Simulation summary

Calculations on the cesium cadmium fluoride Cs₄Cd₃F₁₀ in I4/mmm, No. 139 with r²SCAN yield a convex hull distance ΔE_hull of 0.0 meV per atom, a cohesive energy of the solid of 3.62 eV/atom and a theoretical density of 5.37 g/cm^3.